DFT results

Formula  Space group  System  Theory  Remark  Ionisation energy [eV]
chalcopyrite AlCuTe<sub>2</sub>  -  (110) surface, 6.4 Å thick film  WC  -  4.77
Ga<sub>5</sub>Al<sub>3</sub>Te<sub>2</sub>Se<sub>2</sub>S<sub>4</sub>  -  two-dimensional crystal  DFT (PBEsol)  doubtful  5.58
HfTiO4  I41md  (110) surface, 9.4 Å film  DFT (PBEsol)  -  7.61
TaScO<sub>4</sub>  P-1, No. 2  (010) surface, 10.2 Å thick film  DFT (PBEsol)  -  3.68